DFT results

Compound & Symmetry & Case & Theory & Electron affinity [eV] \\
\hline
IrPTe (010) & Pca21, #29 & 18.2 Å thin film & rev-vdW-DF2 & 4.6 \\